DFT results

| compound | space group | case | functional | remark | surface energy per unit area [J/m2] |
|---|---|---|---|---|---|
| ScNbPd2Sn2 | R3m | (0001) surface | r²SCAN | may be polar | 1.51 |
| Y4Mg3Ir2 | P2/m | (001) surface | r²SCAN | - | 0.79 |
| CaCu4P2 | R-3m | (10-17) surface | r²SCAN | - | 1.00 |
| Mg3TaIr4(211) slab | Im-3m | - | r²SCAN | - | 2.45 |
| Ni7PdGe8(010) slab | P-1 | spin polarisation off | r²SCAN | - | 1.41 |
| MnPdSb6(010) slab | C2/m | - | r²SCAN | - | 0.55 |
| In3AsS3(20-1) slab | Cm | - | r2SCAN+rVV10 | may be polar | 0.60 |
| Cu4AgSn(210) slab | F-43m | - | r²SCAN | - | 1.29 |
| Ta7W5(001) slab | P4/mmm | - | r²SCAN | - | 2.89 |
| LaZnAl3 | I4mm | (100) surface | r²SCAN | - | 1.10 |
| Nb2VCo3(0001) slab | P6_3/mmc | - | r²SCAN | - | 2.76 |
| Ga3Te | R-3m | (01-12) surface | PBEsol | - | 0.38 |
| Tb5Tl3(211) slab | I4/mcm | - | r²SCAN | - | 1.04 |
| EuY2O4 | Fd-3m | (100) surface | r²SCAN | may be polar | 1.12 |
| BiIn2Te3 | P-3m1 | (01-13) surface | r2SCAN+rVV10 | - | 0.39 |
| HfAs2(210) slab | Pnma | - | r2SCAN+rVV10 | - | 1.20 |